According to GGA-PBE, monoclinic NaOH (P2₁/m) ((001) biaxial strain, ε = -2%) (remark: doubtful) has a hole effective mass (harmonic mean over directions) of 1.384 m0. At the DFT-LDA level, GeSi9 (R3m) shows a hole effective mass (harmonic mean over directions) of 0.206 m0. At the r²SCAN level, Ge3SiO8 (C2) (+1.6% biaxial strain in the (010) plane) shows a hole effective mass (harmonic mean over directions) of 2.988 m0. At the SCAN level, ordered K₀.₅Li₀.₅NbO₃ (R3m) ((0001) plane strained biaxially by +1.6%, remaining dimensions unchanged) (remark: doubtful) shows a hole effective mass (harmonic mean over directions) of 2.159 m0. At the r²SCAN+SOC level, ordered Cs₀.₅Li₁.₅S (P3̄m1) ((0001) biaxial strain, ε = +2%) shows a hole effective mass (harmonic mean over directions) of 2.853 m0. According to GGA-PBEsol, CdSnGe₂O₇ (C2) has a hole effective mass (harmonic mean over directions) of 2.439 m0. According to GGA-PBEsol, Nowotny–Juza LiZnP (uniaxially strained by +0.75% along [110]) has a hole effective mass (harmonic mean over directions) of 0.219 m0, an energy relative to the unstrained structure of 0.314 meV per atom and a uniaxial normal stress (compression negative) of 0.985 GPa. At the PW91 level, a two-dimensional crystal of PbCl₂ shows a hole effective mass (harmonic mean over directions) of 1.905 m0 and an in-plane ⟨Y_2D⟩ of 15.89 N/m. According to rev-vdW-DF2, ordered Cd₀.₅Zn₀.₅Br₂ (P2/m) (remark: doubtful) has a hole effective mass (harmonic mean over directions) of 1.176 m0. At the GGA-PBE level, ordered In₀.₂Ga₀.₄Al₀.₄P (R3m) (with the lattice vectors of InGa₂Al₂As₅) shows a hole effective mass (harmonic mean over directions) of 0.177 m0. At the DFT-LDA level, Ga₂AlN₃ (P3m1) (uniaxially strained by +2.4% along [112̄0]) shows a hole effective mass (harmonic mean over directions) of 0.630 m0, an energy relative to the unstrained structure of 5.866 meV per atom and a uniaxial normal stress (compression negative) of 7.174 GPa. According to r²SCAN, ordered Mg₀.₂₅Cd₀.₁₂₅Zn₀.₆₂₅O (Cm) ((001) biaxial strain, ε = +0.5%) has a hole effective mass (harmonic mean over directions) of 0.868 m0, an energy relative to the unstrained structure of 0.293 meV per atom and a direction-averaged in-plane stress σ_ip (positive for tension) of 0.819 GPa.